DFT results

LiCrS2 (P-3m1), on the lattice of LiCrSe2 | TPSS | maximum site-projected spin moment: 3.006 μ_B; vs experiment: unstrained LiCrS2 (P-3m1): ordered moment 2.26 μB (for Cr, powder neutron diffraction)
Fe2Pd9Bi (I4/mmm, #139) | GGA-PBEsol (remark: not the ground state) | calculated band-gap energy: 0.0 eV
Ge3Sn8C (P3m1, #156) | r²SCAN | mean density of states in a window of roughly ±0.4 eV centred on E_F: 0.141 states/eV per atom
Sn2GeSiO8 (I-4, #82) | SevenNet-0 (machine-learned potential) | K_0: 180 GPa
ZrCo2P2 (I4/mmm, #139) | MACE-MPA-0 (machine-learned potential) | ΔH_f: -0.9 eV/atom
SmAg2Ge2 (I4/mmm, #139) | MACE-MPA-0 (machine-learned potential) | V/N: 20 Å^3/atom
CrAu2 (I4/mmm), -1.2% uniaxial strain along [001] | HSE06 | net spin moment: 0.0 μB/atom
ReW3S4Te4 (Pm) | rev-vdW-DF2 | ΔH_f: -0.4 eV/atom
In2Rh (I4/mcm, #140) | SevenNet-0 (machine-learned potential) | C44: 17.91 GPa | maximum zone-centre vibrational frequency of the computational cell: 205.5 cm-1 | Poisson's ratio (Voigt–Reuss–Hill average): 0.385 | longitudinal wave velocity of the polycrystalline aggregate: 3.839 km/s | transverse wave speed c_T in a polycrystalline solid: 1.659 km/s | Debye temperature Θ_D from the average sound velocity: 203.0 K
CaLaAuGa (P-43m, #215) | PET-OMat-S (machine-learned potential) | ΔH_f: -0.6 eV/atom
V2TiZr2N5 (R3m, #160), -0.75% uniaxial strain along [0001] | GGA-PBEsol | V/N: 10 Å^3/atom
Ti2MoC2 (P-6m2, #187) | WC (remark: doubtful: it includes the strain energy of another functional's geometry) | ΔH_f: -0.6 eV/atom